When the As_N defect in β-Si3N4 (site N 6h, q=+2, As off-site (interstitial + vacancy type), no ph-e scattering, N_def = 1e20 cm^-3, directional avg.) is calculated with r2SCAN + T-matrix and Boltzmann transport (remark: this method missed its lab check on dopants that give free carriers; the defect's scattering is probably a little low; this method makes the pure crystal's conductivity far too high; a defect's relative effect may be much too large), the reduction of the lattice thermal conductivity at 300 K is 73 %.
We ran ωB97X-D3(BJ) on gaseous MoH(NH2)Cp2 and found that its dipole moment is 2.04 D.
When Cr on B's site in BN [F-43m] (charge +1, 2 unpaired electrons, no free-carrier scattering, 1e20 defects/cm³) is calculated with PBEsol (partly with r2SCAN force constants) + T-matrix and Boltzmann transport (remark: the same calculation in r2SCAN missed its lab check on dopants that give free carriers; leaves out scattering by the defect's spin or reorientation; from a small supercell, whose images affect the defect strongly), the mean phonon-defect scattering rate from the mass change alone (3 THz) is 0.30 ns⁻¹, the mean phonon-defect scattering rate from the mass change alone (4 THz) is 1.1 ns⁻¹, the mean phonon-defect scattering rate from the mass change alone (6 THz) is 9.9 ns⁻¹, the mean phonon-defect scattering rate from the mass change alone (8 THz) is 87 ns⁻¹, the mean phonon-defect scattering rate from the mass change alone (12 THz) is 160 ns⁻¹ and the mean phonon-defect scattering rate from the mass change alone (16 THz) is 72 ns⁻¹.
We ran r2SCAN-D4//ωB97X-D3(BJ) on the gas-phase dissociation AuCl2 → AuCl + Cl (remark: not checked against measurements) and found that its bond dissociation energy at 0 K is 3.02 eV.
When CH3NCH2* dissociation to CH3NCH* + H* on Si-terminated RhSi(011), a MnP-type structure indexed with b < a < c is calculated with RPBE//rev-vdW-DF2 (remark: not checked against measurements), the reaction energy (each species adsorbed separately) is 0.06 eV.
We ran transition-state theory on r2SCAN+rVV10 on the reaction HfCl4 → HfCl3* + Cl* at a full inhibitor layer of butylphosphonic acid (bound by BuPO3H2 → PC4H10O3* + ½ H2; 5.6 per nm²) on pristine (100) surface of TiN (lateral cell area 1.78 nm², under 10 Pa of gas) (remark: not checked against measurements; from a constrained structure, not a true saddle; its electronic state is in doubt; the final products' energy is unknown; with estimated vibrations) and found that its log10 of the net rate per site in s⁻¹, ignoring competing reactions (150 °C) is -88.5, its log10 of the net rate per site in s⁻¹, ignoring competing reactions (250 °C) is -71.8 and its log10 of the net rate per site in s⁻¹, ignoring competing reactions (350 °C) is -60.4.
When the aqueous equilibrium [Si(C3H3O4)(OH)3] ⇌ [Si(C3H2O4)(OH)3]⁻ + H⁺ (ligand, in any protonation state: malonate) is calculated with r2SCAN-D4/SMD//B3LYP-D4 with no outer waters and a literature proton hydration energy (remark: the same calculation in ωB97M-V/SMD missed its lab check; the method's mean absolute error on like measurements is 4.0 log units), the pKa at 25 °C is 2.9.
When an In atom (bonded to 6 O; to 5 O without the defect; 3.97 Å from the defect) at interstitial H (charge -1; as a hydroxyl; nearest metals Ga at 2.5 Å, In at 2.8 Å, Zn at 2.8 Å, Zn at 3.2 Å and Ga at 3.3 Å) in amorphous In-Ga-Zn oxide (In:Ga:Zn = 3:1:2) is calculated with HSE06 on r2SCAN geometries (remark: such values missed their lab check, which had only other elements; a learned potential made the glass; it may ionize in a larger cell; metals trap two of the electrons, and in HSE06 such forms are almost never as stable as charge +1; the sign means little, as η is near 1), the quadrupole coupling C_Q of ¹¹⁵In is 302 MHz.
We ran r2SCAN+rVV10 on the HfN/GaN/HfN stack in short circuit ((0001)-oriented wurtzite film, Hf-terminated (111) electrodes) (8-cation-layer monodomain film, rock-salt HfN electrodes strained to match it) (remark: not checked against measurements; an interface reacted; a band edge is near the Fermi level in r2SCAN+rVV10, so carriers may spill into the film) and found that its out-of-plane zero-field polarization of the structure in the film's middle (counted from the layered hexagonal structure) is 130.5 μC/cm² and its electric displacement field in the film's middle is 126.9 μC/cm².
When the reaction Si (adatom) + In (top layer) → Si (top layer) + In (adatom) (incorporation of an adatom) on bare InP(110) (1.47 nm² supercell) is calculated with r2SCAN+rVV10, the Bader charge of the Si atom (as an adatom) is 0.37 e and the Bader charge of the Si atom (in the top layer) is 1.25 e.
We ran transition-state theory on RPBE//r2SCAN+rVV10 on the reaction Al (adatom) + Ga (top layer) → Al (top layer) + Ga (adatom) (an adatom's exchange into the top layer) on bare GaN(10-10) (1.32 nm² supercell) (remark: not checked against measurements) and found that its log10 of the rate constant of crossing the barrier in s⁻¹ (700 °C) is 7.5, its log10 of the rate constant of crossing the barrier in s⁻¹ (900 °C) is 8.4 and its log10 of the rate constant of crossing the barrier in s⁻¹ (1100 °C) is 9.0.
When a surface O atom (bonded to Si, and to Si of the adsorbate; 0.1 Å above the adsorbate-free surface's top heavy atom) beside the adsorbed product of the step O-SiH(NMe2)2* + H → O-SiH(NMe2)* + HNMe2 (earlier: SiH(NMe2)3 binds at O-H and loses NMe2 as HNMe2) on OH-terminated α-cristobalite SiO2(101) bearing 4.9 single Si–OH groups per square nanometer (0.61 nm⁻² coverage) is calculated with HSE06 ΔSCF on r2SCAN+rVV10 geometries (remark: its lab check passed, but had no case like this; the product may have lower forms), the core-level O 1s binding energy (from the vacuum level of the adsorbate-free surface, calibrated to one measured line) is 537.99 eV and the core-level O 1s binding-energy shift (relative to the substrate's own line) is 0.04 eV.